Simulation summary

Crystal	Space group	Case	Theory	Result
Ag₂Au₆Zn₃	C2/m	-	HSE06	mean density of states in a window of roughly ±0.4 eV centred on E_F 0.217 states/eV per atom
CFe₂	Pbcm	(010) surface, 9.7-Å-thick slab	SevenNet-0 (machine-learned potential)	surface formation energy 2.85 J/m2
CoFeNi₂	P4/mmm	neutral nickel vacancy (V_Ni), cell size N_atoms = 32	PBEsol	mean density of states in a window of roughly ±0.4 eV centred on E_F 0.888 states/eV per atom; spin polarization around the Fermi energy -45.95 %; total spin moment per cell 43.99 Bohr magnetons; maximum site-projected spin moment 2.764 Bohr magnetons
B2 FeSi	-	lead substituting for silicon (Pb_Si), 1 out of 16	r2SCAN	energy of substitution 5.59 eV